Computed values

Calculations on a Si dangling bond (backed by two Ge and one Si) with N in place of the Si near the interface of HfO2/SiO2 on Si0.75Ge0.25(001) strained to Si (0.6 Å deep in Si0.75Ge0.25 from interface 4, the bottom (001) face of Si0.75Ge0.25 in contact with SiO2) with r2SCAN meta-GGA (remark: one site in one model; not checked against measurements) yield a passivation reaction energy (negative if exothermic) exchanging atoms with N2 molecules and Si (Fermi level at mid-gap of Si0.75Ge0.25) of -0.48 eV.
With HISS, we obtain for a C vacancy with 4 N in place of 4 Si beside it near the interface of SiO2 on the polar faces of 4H-SiC (3.8 Å into the 4H-SiC from interface 1, the Si face, (0001), of 4H-SiC against SiO2) (remark: one site in one model; includes a wider rearrangement of the stack; not checked against measurements) a passivation reaction energy (negative if exothermic) exchanging atoms with N2 molecules and Si (Fermi level at mid-gap of 4H-SiC) of 7.99 eV.
Calculations on a Si dangling bond (backed by three Si, a centre of the Pb family) with N in place of the Si near the interface of Si(001)/Si4O5N2 system (0.9 Å from interface 1 on the Si side) with HSE06 hybrid DFT (remark: one site in one model; not checked against measurements) yield a passivation reaction energy (negative if exothermic) exchanging atoms with N2 molecules and Si (Fermi level at mid-gap of Si) of -1.24 eV.